Li2Mn2Hg13O3 (Pm, no. 6) by r2SCAN → density 10.69 g/cm^3, energy relative to competing phases 41 meV per atom, E_coh 1.85 eV atom⁻¹, total DOS at the Fermi energy 0.10 per eV per atom
FeIrP (Pnma, no. 62) by r2SCAN → density 11.72 g/cm^3, energy relative to competing phases 136 meV per atom, E_coh 5.42 eV atom⁻¹, total DOS at the Fermi energy 0.35 per eV per atom
BaNi2Ge2 (I4/mmm) by r2SCAN → density 6.54 g/cm^3, energy relative to competing phases 32 meV per atom, E_coh 4.31 eV atom⁻¹, total DOS at the Fermi energy 0.52 per eV per atom
PbZrS3 (Pnma) by r2SCAN → density 5.32 g/cm^3, energy relative to competing phases -17 meV per atom, E_coh 4.83 eV atom⁻¹
CsMgAs (P6_3/mmc, no. 194) by r2SCAN+rVV10 → density 3.76 g/cm^3, energy relative to competing phases 167 meV per atom, E_coh 2.58 eV atom⁻¹
Gd2Cu10P7 (P-3m1, no. 164) by r2SCAN → density 6.61 g/cm^3, energy relative to competing phases 10 meV per atom, E_coh 4.20 eV atom⁻¹, total DOS at the Fermi energy 0.39 per eV per atom
SrGe3 (I4/mmm, no. 139) by r2SCAN → density 5.57 g/cm^3, energy relative to competing phases 144 meV per atom, E_coh 3.64 eV atom⁻¹, total DOS at the Fermi energy 0.38 per eV per atom
Tl2HgO2 (Pnnm, no. 58) by r2SCAN+rVV10 → density 10.02 g/cm^3, energy relative to competing phases 56 meV per atom, E_coh 2.79 eV atom⁻¹
Na2Sn(OH)6 (R-3, no. 148) by r2SCAN+rVV10 → density 3.19 g/cm^3, E_coh 3.91 eV atom⁻¹; vs lab value: density 3.06 g/cm³
PbCo2H3O2(PO4)2 (P-1, no. 2) by r2SCAN+U → density 5.00 g/cm^3, energy relative to competing phases -2 meV per atom
Eu3SiO (Pm-3m, no. 221) by r2SCAN → density 7.10 g/cm^3, energy relative to competing phases 14 meV per atom, E_coh 4.35 eV atom⁻¹, total DOS at the Fermi energy 0.50 per eV per atom
Ag2PtCl6 (P-31m, no. 162) by PBE → density 5.00 g/cm^3, energy relative to competing phases -2 meV per atom, E_coh 2.59 eV atom⁻¹
Cs4AuSbCl10 (I4/mmm, no. 139) by r2SCAN+rVV10 → density 3.59 g/cm^3, energy relative to competing phases 39 meV per atom, E_coh 3.05 eV atom⁻¹
Fe6CoRh (I4/mmm) by r2SCAN → density 8.56 g/cm^3, energy relative to competing phases 19 meV per atom, E_coh 4.90 eV atom⁻¹, total DOS at the Fermi energy 0.32 per eV per atom
GaCrO3 (C2/m, no. 12) by r2SCAN+U → density 5.33 g/cm^3
Zr5MnSb3 (P-62m, no. 189) by r2SCAN → density 7.64 g/cm^3, energy relative to competing phases 56 meV per atom, E_coh 5.02 eV atom⁻¹, total DOS at the Fermi energy 0.56 per eV per atom
Pd3Pt3Sn2Si (P-62m, no. 189), no spin by r2SCAN → density 13.23 g/cm^3, E_coh 5.10 eV atom⁻¹, total DOS at the Fermi energy 0.182 per eV per atom
Mn4PbBi3 (P6_3/mmc, no. 194) by r2SCAN → density 9.11 g/cm^3, energy relative to competing phases 31 meV per atom, E_coh 2.83 eV atom⁻¹, total DOS at the Fermi energy 0.32 per eV per atom
Gd3GaS6 (P2_1/c, no. 14) by PBE → density 5.40 g/cm^3, energy relative to competing phases 110 meV per atom, E_coh 4.85 eV atom⁻¹
Sr2Cu(PO4)2 (C2/m, no. 12) by r2SCAN → density 3.85 g/cm^3, energy relative to competing phases -11 meV per atom, E_coh 5.53 eV atom⁻¹
Fe2TiAl (P4/mmm, no. 123) by r2SCAN → density 6.04 g/cm^3, energy relative to competing phases 48 meV per atom, total DOS at the Fermi energy 0.57 per eV per atom
CsMnFeTe3 (C2/m) by r2SCAN+rVV10 → density 5.08 g/cm^3, E_coh 3.42 eV atom⁻¹
Ba2LaRuO6 (C2/m, no. 12) by PBE → density 6.37 g/cm^3, energy relative to competing phases -22 meV per atom, E_coh 5.73 eV atom⁻¹
BiCdO3 (P2_1/c, no. 14) by r2SCAN+D4 → density 8.81 g/cm^3, energy relative to competing phases 12 meV per atom